Q: What does r2SCAN+rVV10//rev-vdW-DF2 give for H(ads) on Mo(321) with an existing SiCl coverage of 5.4 nm⁻² (1.11 nm² cell) (remark: the same calculation in rev-vdW-DF2 missed its lab check on clean surfaces; an adsorbed state may be short-lived; the layer is metastable)?
A: The ΔE_form, H2(g) reference is -0.75 eV and the adsorption energy difference from the bare surface (positive if weaker) is 0.15 eV.

Task: estimate the RPBE//rev-vdW-DF2 result for SiC(CH3)(NCH3)2 adsorbed on Ru(10-11) (remark: the same calculation in rev-vdW-DF2 missed its lab check).
Answer: formation energy (gas-phase reference states: CH4, NH3, SiH4, H2) 4.37 eV